a-SiO₂ slab with 4.1 surface OH per nm², bis(cyclopentadienyl)cobalt adsorbed on a full inhibitor layer of (dimethylamino)trimethylsilane (bound by SiMe3(NMe2) + H* → SiC3H9* + C2H7N; 2.8 per nm²), less one molecule per cell,, A = 1.45 nm² per cell by transition-state theory on optB88-vdW//r²SCAN+rVV10 (remark: not checked against measurements; one patch of a glass that a learned potential made; the slab has a lower form; with estimated vibrations) => Arrhenius activation energy Ea,des for desorption of the intact molecule, T = 250 °C 0.82 eV, log10(k_des/s⁻¹) for molecular desorption at 150 °C 6.3, log10(k_des/s⁻¹) for molecular desorption at 250 °C 8.2, log10(k_des/s⁻¹) for molecular desorption at 350 °C 9.5